formula, symmetry, theory, remark, energy of mixing from CdZn2SeTe2 and HgZn2SeTe2 in the P2 structure [meV/atom]
CdHgZn4Se2Te4, P2, WC, doubtful: it includes the strain energy of another functional's geometry, 0.133